Computed values

RhAlCu4 (space group P4/mmm) / rev-vdW-DF2 / density of electronic states g(E) within roughly 0.2 eV on either side of the Fermi level 0.490 states/eV per atom
Ga3AlAs2Bi2 (space group Cmm2, no. 35) / LAK / density of electronic states g(E) within roughly 0.2 eV on either side of the Fermi level 0.011 states/eV per atom
Ta2MoWC3 (space group R3m, no. 160) / HSE / density of electronic states g(E) within roughly 0.2 eV on either side of the Fermi level 0.392 states/eV per atom
Pt3Pd (space group I4/mmm), +3% biaxial strain in the (001) plane, other dimensions held / r2SCAN+SOC / density of electronic states g(E) within roughly 0.2 eV on either side of the Fermi level 1.719 states/eV per atom / Fermi velocity averaged over the Fermi surface 2.603 10⁵ m/s / energy difference ΔE with respect to the unstrained lattice 40.37 meV atom⁻¹ / mean biaxial stress (tension positive) 13.03 GPa
PbTe2 (space group I4/mcm, no. 140) / r²SCAN / density of electronic states g(E) within roughly 0.2 eV on either side of the Fermi level 0.059 states/eV per atom
W2Ru3Al3 (space group Amm2, no. 38) / r2SCAN+SOC / density of electronic states g(E) within roughly 0.2 eV on either side of the Fermi level 0.396 states/eV per atom
W2TaMo3 (space group P2/m, no. 10), in the Ti2TaMo3 lattice / MS-PBEl / density of electronic states g(E) within roughly 0.2 eV on either side of the Fermi level 0.418 states/eV per atom
MgAgZn2Se4 (space group I-42m) / r²SCAN (remark: doubtful: the average over energy may be far from the value at the Fermi level itself, and can even change the other way) / density of electronic states g(E) within roughly 0.2 eV on either side of the Fermi level 0.588 states/eV per atom
RuNiCuAl2 (space group I4mm, no. 107) / GGA-PBEsol / density of electronic states g(E) within roughly 0.2 eV on either side of the Fermi level 0.443 states/eV per atom / Hill shear modulus 92.38 GPa / Hill-averaged Young's modulus 237.6 GPa / elastic stiffness constant C11 266.9 GPa / elastic stiffness constant C12 145.7 GPa / elastic stiffness constant C13 143.9 GPa
HfZnAl2 (space group P4/mmm, no. 123) / r²SCAN / density of electronic states g(E) within roughly 0.2 eV on either side of the Fermi level 0.235 states/eV per atom / Fermi velocity averaged over the Fermi surface 8.773 10⁵ m/s / ħω_p (directional average) 5.904 eV / intraband plasma energy for polarisation parallel to the basal plane 5.777 eV / Drude plasma frequency for light polarized along c 6.151 eV / (ρλ)_avg over directions 14.33 10⁻¹⁶ Ω m²
VNi2Si2 (space group I4/mmm), on the lattice of TaNi2Si2 / HSE12s / density of electronic states g(E) within roughly 0.2 eV on either side of the Fermi level 0.318 states/eV per atom / spin polarisation near the Fermi level -4.56 % / largest single-site spin moment (m_max) 1.976 Bohr magnetons
Ta2Cr3Mn (space group R-3m, no. 166) / GGA-PBEsol / density of electronic states g(E) within roughly 0.2 eV on either side of the Fermi level 1.371 states/eV per atom / Hill shear modulus 78.05 GPa / Hill-averaged Young's modulus 213.2 GPa / elastic stiffness constant C11 373.3 GPa / elastic stiffness constant C12 219.4 GPa / elastic stiffness constant C13 199.6 GPa
TiAg2Al (space group Fm-3m, no. 225) / mBEEF / density of electronic states g(E) within roughly 0.2 eV on either side of the Fermi level 0.474 states/eV per atom / Fermi velocity averaged over the Fermi surface 4.654 10⁵ m/s
Fe2Co (space group P-3m1, no. 164), ε_biax = +3% in the (0001) plane / mBEEF / density of electronic states g(E) within roughly 0.2 eV on either side of the Fermi level 0.418 states/eV per atom / spin polarisation near the Fermi level -32.82 % / largest single-site spin moment (m_max) 2.898 Bohr magnetons
SnGe2 (space group P-3m1, no. 164), ε_biax = +0.5% in the (0001) plane / rVV10 / density of electronic states g(E) within roughly 0.2 eV on either side of the Fermi level 0.067 states/eV per atom
SiSn (space group Cm, no. 8), pressure: 3 GPa / GGA-PBEsol / density of electronic states g(E) within roughly 0.2 eV on either side of the Fermi level 0.081 states/eV per atom